First-principles data

Calculations on a Hf atom (bonded to 3 N and 5 C, and to O of the surface) of intact adsorbed HfCp(NMe2)3 on amorphous HfO2 bearing 6.7 OH groups per square nanometer (adsorbate coverage of 0.84 per nm²) with r2SCAN ΔSCF on r2SCAN+rVV10 geometries (remark: its lab check passed, but had no case like this; one small patch, and a learned potential made the glass; at best metastable, as a reacted form is lower; a bond of the surface opens; less sure for a transition metal in a compound) yield a ΔEB(Hf 4f7/2) relative to the substrate line of 0.08 eV, an initial-state contribution to the Hf 4f7/2 core-level shift relative to the substrate peak of 0.17 eV and a final-state (screening) contribution to the Hf 4f7/2 binding energy shift from the substrate line of -0.09 eV.